Relaxed structures from a DFT study of interstitial Cu at the Ga core of the perfect 60° dislocation in GaAs (F-43m)

They can include metastable forms and reference structures, such as a clean host or a free molecule. Learned potentials proposed many of the starting structures, and made any amorphous part.

The host after the guest has left (288 As and 288 Ga atoms), relaxed in r2SCAN:
576
Lattice="18.9511 -19.7375 -0.8986 22.6495 19.7375 0.508 0 0 16.0337" pbc="T T T"
As 24.814 -0.451 -0.207
As 22.995 -3.696 0.002
Ga 18.33 -2.877 -0.01
Ga 23.183 -6.159 0.145
As 16.088 -3.752 0.077
Ga 25.331 -2.911 0.104
As 20.644 -16.858 0.198
Ga 23.022 -16.017 0.198
As 23.191 -13.549 0.231
Ga 25.556 -12.742 0.249
As 25.615 -10.252 0.231
Ga 20.927 -9.449 0.218
As 20.871 -6.987 0.157
As 27.98 -6.866 0.228
Ga 16.267 -6.194 0.215
Ga 16.113 -16.048 0.252
As 16.272 -13.591 0.316
Ga 18.575 -12.745 0.257
As 18.621 -10.287 0.26
Ga 27.959 -9.379 0.276
Ga 30.319 -5.839 0.281
Ga 14.069 -9.486 0.375
As 14.01 -7.063 0.38
Ga 11.644 -3.018 0.402
Ga 32.779 -2.826 0.447
As 11.134 -0.646 0.379
As 11.784 -10.294 0.503
As 30.274 -3.33 0.465
Ga 9.476 -6.372 0.612
As 40.445 -0.439 0.64
As 7.163 -7.054 0.717
As 9.471 -3.989 0.741
As 33.589 -0.409 0.651
Ga 35.946 0.407 0.655
As 36.459 2.845 0.817
Ga 5.175 -2.853 0.869
Ga 34.445 7.038 0.948
Ga 1.205 0.441 1.031
Ga 32.146 3.973 0.985
As 5.71 -0.436 1.065
Ga 8.133 0.339 1.062
As 8.818 2.751 1.134
As 29.878 3.206 1.143
As 32.13 6.361 1.051
Ga 27.554 7.072 1.235
Ga 29.813 10.274 1.154
Ga 11.353 3.466 1.266
As 11.312 6.015 1.252
Ga 13.649 6.937 1.331
As 13.657 9.453 1.28
As 27.519 9.494 1.251
Ga 22.97 10.282 1.347
Ga 25.333 13.59 1.332
Ga 25.434 3.751 1.421
As 18.4 6.151 1.412
As 25.3 6.196 1.352
Ga 20.706 6.981 1.406
As 20.667 9.443 1.375
Ga 16.002 10.278 1.35
As 23.031 12.74 1.373
As 16.067 12.761 1.354
Ga 18.424 13.553 1.389
As 18.637 16.017 1.447
As 25.511 16.043 1.412
As 14.439 -0.538 1.546
As 16.246 2.836 1.468
As 23.197 2.859 1.512
Ga 18.551 3.685 1.499
Ga 21.002 16.86 1.453
Ga 16.671 0.389 1.672
Ga 23.617 0.416 1.744
As 21.35 -0.439 1.754
As 28.236 -0.431 1.81
Ga 30.248 0.92 1.78
As 19.504 -3.713 2.019
As 26.732 -3.515 2.044
Ga 21.792 -2.886 1.984
Ga 14.927 -2.924 2.063
As 17.199 -16.889 2.244
Ga 19.53 -16.024 2.21
Ga 22.038 -12.726 2.234
As 22.096 -10.26 2.224
Ga 24.427 -9.425 2.221
As 17.415 -7.016 2.22
As 24.402 -6.952 2.157
Ga 19.698 -6.171 2.153
Ga 26.705 -5.98 2.163
As 19.709 -13.564 2.254
Ga 15.169 -12.747 2.333
As 29.121 -10.295 2.292
Ga 17.479 -9.466 2.268
As 31.489 -6.867 2.293
As 15.193 -10.308 2.366
Ga 12.87 -6.27 2.401
As 12.744 -3.857 2.388
Ga 10.636 -9.53 2.53
Ga 33.864 -6.104 2.459
As 34.022 -3.629 2.492
As 10.612 -7.13 2.59
Ga 36.445 -2.879 2.552
Ga 32.574 0.648 2.615
Ga 6.075 -6.209 2.744
As 37.015 -0.45 2.651
Ga 39.37 0.409 2.654
As 6.163 -3.777 2.849
Ga 8.463 -3.091 2.785
Ga 35.437 3.753 2.837
As 33.145 3.028 2.946
As 35.527 6.184 2.93
As 2.276 -0.411 3.035
As 9.046 -0.724 3.089
Ga 4.65 0.442 3.067
As 5.202 2.87 3.099
Ga 7.65 3.634 3.132
Ga 30.986 7.104 3.08
As 30.961 9.508 3.137
Ga 28.745 3.906 3.198
As 7.76 6.126 3.158
As 28.701 6.316 3.228
Ga 10.138 6.916 3.233
As 12.663 2.712 3.31
As 24.108 9.458 3.345
Ga 12.491 10.348 3.261
Ga 26.391 10.302 3.273
As 26.427 12.74 3.321
Ga 13.143 0.244 3.429
As 26.565 2.941 3.439
Ga 14.984 3.643 3.428
As 14.874 6.127 3.359
As 21.874 6.158 3.416
Ga 17.203 6.968 3.402
Ga 24.153 7.007 3.364
As 17.179 9.443 3.363
Ga 19.506 10.264 3.379
As 19.576 12.729 3.393
Ga 21.901 13.565 3.386
Ga 24.438 16.892 3.43
As 19.757 2.855 3.529
Ga 22.035 3.7 3.502
As 22.108 16.024 3.45
Ga 30.031 -1.113 3.61
As 17.888 -0.444 3.724
Ga 20.155 0.406 3.72
Ga 27.01 0.518 3.708
As 24.79 -0.436 3.784
Ga 25.334 -2.902 3.921
As 22.999 -3.698 4.025
Ga 18.329 -2.88 4.001
Ga 23.185 -6.162 4.138
As 16.087 -3.756 4.087
As 20.642 -16.858 4.208
Ga 23.021 -16.018 4.206
As 23.19 -13.551 4.238
As 25.611 -10.258 4.234
Ga 20.927 -9.45 4.224
As 20.871 -6.988 4.166
As 27.947 -6.881 4.191
Ga 16.263 -6.199 4.224
Ga 16.109 -16.046 4.258
As 16.27 -13.591 4.324
Ga 18.574 -12.745 4.264
Ga 25.555 -12.747 4.255
As 18.62 -10.287 4.268
Ga 27.958 -9.398 4.271
Ga 30.317 -6.028 4.285
Ga 14.059 -9.498 4.383
As 14.006 -7.072 4.388
As 30.538 -3.444 4.362
Ga 11.644 -3.018 4.411
As 11.135 -0.646 4.387
As 11.774 -10.314 4.509
Ga 9.474 -6.373 4.62
Ga 32.992 -2.771 4.581
As 33.564 -0.324 4.64
As 7.162 -7.055 4.725
As 9.471 -3.989 4.748
As 40.438 -0.437 4.66
Ga 35.937 0.42 4.65
As 36.454 2.85 4.823
Ga 5.175 -2.853 4.877
Ga 1.2 0.441 5.046
Ga 32.1 3.912 4.978
Ga 34.424 7.012 4.953
As 5.71 -0.436 5.074
Ga 8.133 0.339 5.07
As 8.818 2.751 5.142
As 29.88 3.009 5.123
As 32.112 6.31 5.052
Ga 29.812 10.273 5.164
Ga 11.353 3.465 5.273
As 11.312 6.015 5.258
Ga 13.649 6.935 5.338
Ga 27.556 7.071 5.253
As 13.657 9.453 5.287
As 27.518 9.493 5.264
Ga 25.333 13.589 5.34
Ga 25.426 3.749 5.438
As 18.4 6.15 5.42
As 25.3 6.196 5.37
Ga 20.706 6.98 5.416
As 20.667 9.442 5.384
Ga 16.003 10.273 5.359
Ga 22.97 10.282 5.357
As 23.03 12.74 5.382
As 16.076 12.757 5.361
Ga 18.43 13.557 5.402
As 25.511 16.042 5.42
As 16.246 2.835 5.476
As 23.193 2.857 5.527
Ga 18.551 3.684 5.508
As 18.635 16.021 5.456
Ga 21.001 16.861 5.462
As 14.439 -0.54 5.554
Ga 16.671 0.388 5.681
Ga 23.613 0.412 5.747
Ga 30.268 0.651 5.712
As 21.348 -0.44 5.77
As 28.129 -0.399 5.855
As 19.506 -3.716 6.03
Ga 21.791 -2.884 5.995
As 26.607 -3.665 6.052
Ga 14.926 -2.926 6.073
Ga 19.527 -16.025 6.218
Ga 22.036 -12.731 6.242
As 22.092 -10.266 6.232
Ga 24.425 -9.444 6.228
As 17.414 -7.018 6.229
As 24.39 -6.972 6.163
Ga 19.697 -6.173 6.161
Ga 26.727 -6.13 6.195
Ga 28.976 -2.811 6.213
As 17.192 -16.888 6.252
As 19.705 -13.566 6.262
Ga 15.163 -12.75 6.339
As 29.118 -10.301 6.298
Ga 17.476 -9.468 6.276
As 31.493 -6.888 6.338
As 15.19 -10.311 6.373
Ga 12.867 -6.275 6.409
As 12.743 -3.861 6.395
Ga 10.632 -9.538 6.535
Ga 33.878 -6.132 6.469
As 10.61 -7.137 6.596
As 34.106 -3.656 6.57
Ga 36.503 -2.873 6.591
As 36.982 -0.434 6.669
Ga 39.351 0.413 6.671
Ga 32.513 0.651 6.657
Ga 6.076 -6.209 6.752
Ga 8.464 -3.091 6.792
Ga 35.418 3.748 6.84
As 6.164 -3.777 6.856
As 35.521 6.179 6.936
As 2.276 -0.412 7.046
As 33.127 3.02 6.954
As 9.047 -0.724 7.096
Ga 4.65 0.442 7.076
As 5.201 2.87 7.108
Ga 7.65 3.632 7.14
Ga 28.77 3.832 7.145
Ga 30.982 7.085 7.079
As 30.959 9.492 7.141
As 7.758 6.123 7.166
As 28.711 6.258 7.219
Ga 10.138 6.909 7.24
As 12.662 2.711 7.317
Ga 12.495 10.324 7.279
Ga 26.391 10.303 7.283
As 26.428 12.74 7.329
Ga 13.142 0.244 7.436
As 26.579 2.904 7.443
Ga 14.983 3.641 7.436
As 14.874 6.125 7.367
As 21.874 6.156 7.427
Ga 17.202 6.965 7.411
Ga 24.152 7.008 7.376
As 17.18 9.441 7.372
As 24.108 9.458 7.355
Ga 19.507 10.262 7.388
As 19.579 12.728 7.403
Ga 21.904 13.566 7.396
Ga 24.438 16.892 7.438
As 19.756 2.854 7.541
Ga 22.033 3.698 7.516
As 22.108 16.025 7.46
As 17.889 -0.445 7.734
Ga 20.154 0.407 7.734
As 24.77 -0.451 7.817
Ga 26.981 0.486 7.806
As 23.017 -3.709 8.028
Ga 18.331 -2.88 8.012
Ga 25.341 -2.886 8.026
As 16.089 -3.755 8.097
As 20.64 -16.859 8.216
Ga 23.02 -16.02 8.215
As 23.187 -13.554 8.247
As 25.608 -10.267 8.245
Ga 20.926 -9.453 8.233
As 20.872 -6.991 8.175
As 27.962 -6.919 8.23
Ga 16.264 -6.197 8.232
Ga 23.186 -6.173 8.153
Ga 16.102 -16.048 8.264
As 16.266 -13.591 8.331
Ga 25.553 -12.755 8.265
Ga 18.57 -12.746 8.272
As 18.619 -10.288 8.276
Ga 27.959 -9.43 8.29
Ga 30.309 -5.997 8.314
As 30.346 -3.448 8.283
Ga 14.063 -9.493 8.391
As 14.008 -7.068 8.396
Ga 11.643 -3.02 8.417
As 11.136 -0.647 8.395
As 11.779 -10.305 8.517
Ga 32.894 -2.752 8.522
Ga 9.474 -6.375 8.626
As 7.162 -7.06 8.731
As 40.433 -0.436 8.669
As 33.474 -0.32 8.676
Ga 35.888 0.425 8.673
As 9.47 -3.992 8.755
As 36.44 2.852 8.83
Ga 5.177 -2.853 8.884
Ga 32.126 3.937 8.993
Ga 34.434 7.023 8.96
As 5.713 -0.436 9.081
Ga 8.134 0.339 9.078
Ga 1.198 0.442 9.055
As 32.123 6.331 9.06
As 8.818 2.751 9.15
As 29.884 3.101 9.164
Ga 27.564 7.048 9.24
Ga 29.812 10.267 9.167
Ga 11.352 3.463 9.282
As 11.311 6.011 9.267
Ga 13.65 6.926 9.35
As 13.66 9.442 9.303
As 27.522 9.476 9.263
Ga 25.335 13.591 9.347
Ga 25.443 3.734 9.443
As 18.399 6.148 9.429
As 25.306 6.182 9.372
Ga 20.705 6.978 9.424
As 20.668 9.44 9.392
Ga 16.006 10.264 9.372
Ga 22.97 10.282 9.364
As 16.078 12.748 9.379
As 23.033 12.739 9.39
Ga 18.435 13.551 9.413
As 25.514 16.043 9.427
As 16.244 2.835 9.485
As 23.203 2.85 9.536
Ga 18.549 3.684 9.518
As 18.66 16.014 9.486
Ga 21.017 16.861 9.481
As 14.437 -0.539 9.562
Ga 16.669 0.389 9.69
As 21.343 -0.445 9.785
As 28.256 -0.374 9.831
Ga 23.605 0.405 9.784
As 19.517 -3.715 10.037
Ga 21.805 -2.887 10.008
As 26.606 -3.656 10.101
Ga 14.924 -2.924 10.079
Ga 30.254 0.887 10.058
Ga 19.524 -16.025 10.225
As 22.092 -10.264 10.241
Ga 24.426 -9.445 10.24
As 17.418 -7.015 10.237
As 24.392 -6.971 10.179
Ga 19.7 -6.172 10.171
Ga 26.728 -6.133 10.215
Ga 28.962 -2.786 10.211
As 17.187 -16.888 10.259
As 19.704 -13.565 10.27
Ga 15.172 -12.74 10.35
Ga 22.036 -12.73 10.251
As 29.119 -10.311 10.316
Ga 17.48 -9.464 10.285
As 31.483 -6.89 10.345
As 15.195 -10.303 10.382
Ga 12.869 -6.272 10.416
As 12.742 -3.859 10.403
Ga 10.636 -9.533 10.544
Ga 33.862 -6.127 10.473
As 34.027 -3.643 10.533
As 10.611 -7.132 10.604
Ga 36.457 -2.872 10.581
As 36.957 -0.435 10.676
Ga 39.34 0.413 10.675
Ga 32.56 0.7 10.75
Ga 6.077 -6.211 10.758
Ga 8.464 -3.091 10.8
As 6.164 -3.778 10.864
Ga 35.447 3.771 10.857
As 35.531 6.197 10.947
As 2.281 -0.413 11.05
As 33.16 3.061 10.973
As 9.046 -0.724 11.105
Ga 4.653 0.442 11.083
As 5.202 2.869 11.116
Ga 7.65 3.631 11.149
Ga 30.992 7.097 11.089
Ga 28.756 3.891 11.186
As 7.757 6.12 11.176
As 28.71 6.301 11.24
As 30.962 9.502 11.15
As 12.66 2.712 11.327
Ga 10.138 6.902 11.253
Ga 12.492 10.323 11.286
Ga 26.393 10.3 11.279
As 26.429 12.738 11.333
Ga 13.141 0.245 11.444
Ga 14.982 3.64 11.446
As 14.874 6.122 11.379
As 21.876 6.155 11.432
Ga 17.203 6.961 11.419
Ga 24.154 7.006 11.376
As 17.183 9.434 11.382
As 24.11 9.456 11.359
Ga 19.509 10.257 11.396
As 19.584 12.722 11.412
Ga 21.908 13.563 11.403
Ga 24.448 16.891 11.448
As 19.758 2.854 11.547
As 26.591 2.901 11.455
Ga 22.037 3.697 11.521
As 22.123 16.02 11.471
As 17.885 -0.444 11.742
Ga 20.151 0.407 11.747
As 24.824 -0.438 11.824
Ga 27.057 0.482 11.804
As 23.023 -3.701 12.045
Ga 18.33 -2.879 12.014
As 16.088 -3.753 12.101
Ga 25.35 -2.879 12.085
As 20.641 -16.858 12.222
Ga 23.02 -16.019 12.222
Ga 20.929 -9.449 12.243
As 20.876 -6.987 12.184
As 27.963 -6.908 12.247
Ga 16.265 -6.195 12.24
Ga 23.19 -6.166 12.172
Ga 16.11 -16.045 12.277
As 16.271 -13.588 12.341
As 23.187 -13.553 12.255
Ga 25.553 -12.752 12.274
Ga 18.574 -12.743 12.282
As 18.622 -10.285 12.285
As 25.609 -10.264 12.257
Ga 27.958 -9.421 12.303
Ga 30.315 -5.984 12.326
As 30.335 -3.433 12.284
Ga 14.066 -9.489 12.401
As 14.008 -7.065 12.405
Ga 11.644 -3.018 12.426
As 11.134 -0.646 12.403
As 11.781 -10.3 12.527
Ga 32.875 -2.768 12.535
Ga 9.476 -6.372 12.635
As 7.163 -7.054 12.74
As 40.439 -0.439 12.663
As 33.489 -0.331 12.725
Ga 35.9 0.427 12.7
As 9.471 -3.989 12.765
As 36.451 2.856 12.846
Ga 5.179 -2.854 12.894
Ga 32.132 3.948 13.012
Ga 34.438 7.029 12.973
As 5.713 -0.437 13.089
Ga 8.134 0.338 13.087
Ga 1.202 0.441 13.055
As 32.125 6.34 13.073
As 8.818 2.751 13.16
As 29.898 3.087 13.171
Ga 29.814 10.275 13.176
Ga 11.352 3.464 13.292
As 11.311 6.012 13.28
Ga 27.552 7.083 13.252
As 13.656 9.448 13.313
As 27.517 9.502 13.272
Ga 25.44 3.743 13.444
As 18.4 6.149 13.438
As 25.304 6.191 13.377
Ga 13.648 6.932 13.358
Ga 20.707 6.978 13.43
As 20.67 9.44 13.401
Ga 16.004 10.266 13.374
Ga 22.972 10.28 13.371
As 16.075 12.748 13.377
As 23.034 12.737 13.399
Ga 18.431 13.551 13.414
Ga 25.336 13.587 13.355
As 25.517 16.04 13.438
As 16.245 2.835 13.493
As 23.203 2.853 13.541
Ga 18.55 3.684 13.525
As 18.644 16.014 13.471
Ga 21.008 16.859 13.476
As 14.436 -0.538 13.571
Ga 16.667 0.389 13.698
As 21.358 -0.437 13.784
Ga 23.631 0.411 13.789
As 28.277 -0.393 13.857
As 19.505 -3.712 14.04
Ga 21.789 -2.882 14.012
As 26.629 -3.63 14.137
Ga 14.926 -2.923 14.087
Ga 30.261 0.882 14.131
Ga 19.53 -16.023 14.234
As 17.417 -7.013 14.245
As 24.398 -6.961 14.192
Ga 19.699 -6.169 14.178
Ga 26.734 -6.104 14.235
As 17.197 -16.888 14.268
As 19.708 -13.564 14.28
Ga 22.038 -12.727 14.26
As 22.095 -10.261 14.25
As 29.118 -10.297 14.33
Ga 17.482 -9.462 14.294
Ga 24.428 -9.434 14.252
Ga 29.045 -2.816 14.324
Ga 15.176 -12.738 14.359
As 15.197 -10.301 14.391
As 31.477 -6.869 14.365
Ga 12.871 -6.269 14.425
As 12.743 -3.857 14.412
Ga 33.86 -6.126 14.469
As 34.05 -3.654 14.527
Ga 10.638 -9.528 14.553
As 10.613 -7.129 14.614
Ga 36.463 -2.88 14.576
As 37.003 -0.447 14.672
Ga 39.365 0.411 14.674
Ga 6.077 -6.209 14.769
Ga 8.464 -3.091 14.811
Ga 32.588 0.702 14.801
As 6.165 -3.777 14.875
Ga 35.456 3.775 14.872
As 33.167 3.07 14.988
As 35.536 6.2 14.957
As 9.047 -0.723 15.114
As 2.279 -0.413 15.056
Ga 4.652 0.441 15.09
As 5.202 2.87 15.124
Ga 30.992 7.107 15.099
Ga 7.65 3.633 15.158
Ga 28.745 3.918 15.169
As 7.758 6.124 15.186
As 28.704 6.324 15.237
As 30.962 9.51 15.16
As 12.662 2.712 15.336
Ga 10.137 6.914 15.262
Ga 12.488 10.347 15.293
Ga 26.391 10.306 15.296
As 26.428 12.742 15.346
As 14.874 6.125 15.385
As 21.874 6.158 15.44
Ga 17.203 6.967 15.427
Ga 24.153 7.009 15.384
As 17.18 9.442 15.39
As 24.109 9.459 15.368
Ga 19.507 10.261 15.403
As 19.578 12.726 15.418
Ga 21.903 13.564 15.41
Ga 13.142 0.244 15.455
As 26.582 2.921 15.456
Ga 14.983 3.642 15.454
Ga 22.036 3.7 15.527
As 22.109 16.023 15.475
Ga 24.44 16.89 15.454
As 19.757 2.855 15.554
As 17.888 -0.443 15.747
Ga 20.155 0.406 15.747
Ga 27.037 0.506 15.79
